Computed values

## C₂Ga₂Mo₃V in P3m1, No. 156, (112̄0) facet, 7.5 Å film
LDA results
average DOS within approximately ±0.2 eV of the Fermi level: 0.747 states/eV per atom

## Pt₂Ta in I4/mmm, No. 139, (0 0 1) facet, 12.6 Å film
LDA results
average DOS within approximately ±0.2 eV of the Fermi level: 0.560 states/eV per atom

## AsNiTi in Pnma, No. 62, (1 0 0) facet, 12.3 Å film
r2SCAN results
average DOS within approximately ±0.2 eV of the Fermi level: 0.670 states/eV per atom

## HfNiPd in I4mm, No. 107, (1 1 0) facet, 9.3 Å film
HSE06 results
average DOS within approximately ±0.2 eV of the Fermi level: 0.315 states/eV per atom

## HfZrBi in I4mm, (110) surface, 13.2 Å film
HISS results
average DOS within approximately ±0.2 eV of the Fermi level: 0.616 states/eV per atom

## Co₂PdPt in P4/nmm, No. 129, (1 0 0) facet, 5.3 Å film
GAM results
average DOS within approximately ±0.2 eV of the Fermi level: 1.089 states/eV per atom
spin polarisation near the Fermi level: -72.34 %
maximum local spin moment: 2.100 Bohr magnetons

## CuHfSi₄Zr, thin (001)-oriented layer, about 7 Å thick (on the ordered crystal's own axes), with Zn for the outermost Cu
HISS results
average DOS within approximately ±0.2 eV of the Fermi level: 0.329 states/eV per atom

## TaVRuAl in F-43m
PBEsol results
average DOS within approximately ±0.2 eV of the Fermi level: 0.373 states/eV per atom
mean carrier speed at the Fermi energy: 2.426 10⁵ m/s
spin polarisation near the Fermi level: -0.31 %
maximum local spin moment: 2.001 Bohr magnetons